When an O atom (bonded to 2 In and 1 Ga; 3.37 Å from the defect) at interstitial H (charge -1; as a hydroxyl; nearest metals Ga at 2.4 Å, Ga at 2.5 Å, Ga at 2.6 Å, Ga at 2.6 Å and In at 2.8 Å) in amorphous In-Ga oxide (In:Ga = 1:2) is calculated with LAK on r²SCAN geometries (remark: such values missed their lab check; a learned potential made the glass; metals trap two of the electrons, and in HSE06 such forms are almost never as stable as charge +1; includes a lasting rearrangement of the glass), the nuclear quadrupole coupling constant C_Q of ¹⁷O is 3.45 MHz.
When the O_N-Si_Al complex in 2H-aluminum nitride (charge -1, spin 1/2, about Cs symmetry, nucleus: Si with 3 N at 1.83 to 1.96 Å, part of the defect and with the most spin) is calculated with HSE (remark: the isotropic part lacks core polarization), the weakest principal silicon-29 hyperfine coupling is 81.3 MHz, the ²⁹Si hyperfine parameter A2 (principal values ordered by magnitude) is 154 MHz and the ²⁹Si A-tensor eigenvalue of greatest magnitude is 166 MHz.
We ran r²SCAN+rVV10//rev-vdW-DF2 on the reaction Co(tmeda)Cl2* → Co(CH3N(CH2)CH2CH2N(CH3)CH3)Cl2* + H* on Co/Si-terminated CoSi(100) precovered with 5.1 CH3 per nm² (1.56 nm² cell, tmeda: tetramethylethylenediamine) (remark: the same calculation in rev-vdW-DF2 missed its lab check on clean surfaces' barriers; the energy of spin polarization is rev-vdW-DF2's; the barrier may be too low, as DFT didn't follow the whole path; the slab's lower magnetic state isn't used; may be off by tenths of an eV, from the treatment of spin) and found that its reaction barrier measured from the adsorbed reactant is 1.78 eV.
We ran r²SCAN on an O atom (bonded to 3 Ga; 3.43 Å from the defect) at interstitial H (charge -1; as a hydroxyl; nearest metals Ga at 2.5 Å, Ga at 2.8 Å, Ga at 2.8 Å, Ga at 2.8 Å and Zn at 3.2 Å) in amorphous Ga-Zn-O with Ga:Zn = 5:1 (remark: such values missed their lab check; a learned potential made the glass; metals trap two of the electrons) and found that its nuclear quadrupole coupling constant C_Q of ¹⁷O is 3.91 MHz and its quadrupolar asymmetry is 0.32.